Simulation summary

Task: estimate the r2SCAN+rVV10 result for HgSO4 [Pmn21].
Answer: formation energy from the elements -1.19 eV/atom
When it is measured, the formation enthalpy is -707.5 kJ/mol (298 K).

Task: estimate the r²SCAN result for CuBeSi3As5 [P1].
Answer: formation energy from the elements -0.17 eV/atom

Q: What does r²SCAN give for chalcopyrite CuBSe2?
A: The formation energy from the elements is -0.18 eV/atom.

Q: What does HSE give for BeWThB3 [Pbam]?
A: The formation energy from the elements is -0.49 eV/atom.

Q: What does r2SCAN+rVV10 give for GaCdAsS [I212121]?
A: The formation energy from the elements is -0.54 eV/atom.

Task: estimate the r2SCAN+rVV10 result for Ag2In2TiS4 [P42/mcm].
Answer: formation energy from the elements -0.62 eV/atom

Task: estimate the r²SCAN result for Cs4PrDy2BiSeS7 [Cm].
Answer: formation energy from the elements -1.81 eV/atom

Q: What does r²SCAN give for Gd3Al5O12 [Ia-3d]?
A: The formation energy from the elements is -3.52 eV/atom.

Task: estimate the r²SCAN result for BaAc2ZnTe5 [I4/mcm].
Answer: formation energy from the elements -1.63 eV/atom

Task: estimate the r²SCAN result for PbIn2Li [P4/mmm].
Answer: formation energy from the elements -0.17 eV/atom

Q: What does vdW-DF3-opt2 give for NdLiTe5Se [Pmmn]?
A: The formation energy from the elements is -0.73 eV/atom.

Task: estimate the r2SCANh result for Bi3NaO6 [R3].
Answer: formation energy from the elements -1.18 eV/atom

Q: What does r2SCAN+U give for LiBa4CrRe2O12 [R-3m]?
A: The formation energy from the elements is -2.65 eV/atom.

Task: estimate the r2SCAN+U result for Cs2RbFeF6 [Fm-3m].
Answer: formation energy from the elements -2.95 eV/atom

Task: estimate the r2SCAN+rVV10 result for Sn3PtSe4S4 [P-3m1].
Answer: formation energy from the elements -0.47 eV/atom

Task: estimate the r²SCAN result for Mn19Co4S14 [P-4m2].
Answer: formation energy from the elements -0.83 eV/atom

Q: What does r²SCAN give for Ni4FeGd [P6/mmm]?
A: The formation energy from the elements is -0.25 eV/atom.

Q: What does r2SCAN+rVV10 give for Sn3SbAs2 [P-3m1]?
A: The formation energy from the elements is -0.05 eV/atom.

Q: What does r2SCAN+U give for FeV2O6 [C2/c]?
A: The formation energy from the elements is -2.19 eV/atom.
Experimentally, FeV2O6 (phase not stated) has a formation enthalpy of -2.187 eV/atom (298 K).

Task: estimate the r²SCAN result for In5S7 [C2/m].
Answer: formation energy from the elements -0.67 eV/atom

Q: What does r²SCAN give for LuInS2 [R-3m]?
A: The formation energy from the elements is -1.58 eV/atom.

Q: What does r2SCAN+rVV10 give for SnSi [P63mc]?
A: The formation energy from the elements is 0.16 eV/atom.

Task: estimate the rev-vdW-DF2 result for TiNF [Pmmn].
Answer: formation energy from the elements -2.35 eV/atom

Task: estimate the HSE result for MoBi2O6 [Aea2].
Answer: formation energy from the elements -1.54 eV/atom

Task: estimate the r²SCAN result for Zr2HfN4 [I-42d].
Answer: formation energy from the elements -1.77 eV/atom

Task: estimate the r2SCAN+rVV10 result for LiMg6AlO8 [Fm-3m].
Answer: formation energy from the elements -3.02 eV/atom

Q: What does r2SCAN+rVV10 give for Ag2TeCl6 [P-31m]?
A: The formation energy from the elements is -0.72 eV/atom.

Q: What does r²SCAN give for TaHfKRbON3 [Pbca]?
A: The formation energy from the elements is -1.58 eV/atom.

Q: What does r2SCAN+rVV10 give for BaGe2PN5 [Pna21]?
A: The formation energy from the elements is -0.69 eV/atom.

Task: estimate the revTPSS result for AgGaAl4 [R-3m].
Answer: formation energy from the elements 0.01 eV/atom

Q: What does r²SCAN give for HgSi3C3 [Pm-3n]?
A: The formation energy from the elements is 0.23 eV/atom.

Q: What does r²SCAN give for InGaMoO6 [P321]?
A: The formation energy from the elements is -1.97 eV/atom.